DFT results

formula, system, theory, remark, result
polar orthorhombic (Pca21) HfO2, (001) film at -2% biaxial strain, r2SCAN+rVV10, -, average Born effective charge of Hf 5.21 e; average Born effective charge of O -2.61 e
"tetragonal HfO₂ (P42/nmc) whose O sites are 1.56% vacant, uncompensated", "clamping: polar-phase (111) plane at 0% biaxial strain, orientation: lowest in energy for this phase, cell: Hf₃₂O₆₃", r2SCAN+rVV10, -, average Born effective charge of Hf 5.23 e; average Born effective charge of O -2.66 e
Hf₀.₅Zr₀.₅O₂ in the polar orthorhombic Pca2_1 phase, "(001) film, ε_xx = ε_yy = 0%, single SQS cell (Hf₁₆Zr₁₆O₆₄)", r2SCAN+rVV10, -, average Born effective charge of Hf 5.25 e; average Born effective charge of Zr 5.33 e; average Born effective charge of O -2.65 e
"tetragonal Hf₀.₅Zr₀.₅O₂ (P42/nmc) whose O sites are 6.25% vacant, uncompensated", "cell and ions relaxed to zero stress, single Hf₁₆Zr₁₆O₆₀ SQS cell", r2SCAN+rVV10, -, average Born effective charge of Hf 5.48 e; average Born effective charge of Zr 4.86 e; average Born effective charge of O -2.76 e
monoclinic P21/c phase of HfO₂ with 3.12% uncompensated vacancies on the O sublattice, "clamping: polar-phase (111) plane at 0% biaxial strain, orientation: lowest in energy for this phase, cell: Hf₃₂O₆₂", r2SCAN+rVV10, the monoclinic phase is strongly distorted, average Born effective charge of Hf 5.11 e; average Born effective charge of O -2.64 e